First-principles data

tetragonal Zn₂Cd₂SSe₃ (P4̄2₁m) by r²SCAN → electron band mass 0.12 mₑ
triclinic C₆Al₂Cl₁₀N₂S₄ (P1̄), at p = 1.5 GPa by rVV10 → harmonic average of the effective mass of holes over crystal directions 2.861 mₑ